When ordered CdSe0.5Te0.5 [P3m1, trigonal] is calculated with PBE (remark: doubtful: it includes the strain energy of another functional's geometry), the formation energy is -0.5 eV/atom.